Crystal & Symmetry & System & Functional & Computed minimum direct band gap [eV] \\
\hline
MgB2C2 & P-3m1 & - & revPBE & 2.762 \\
KMgLaH6 & P3m1 & on the lattice of KMgYH6 & HSE06 & 3.951 \\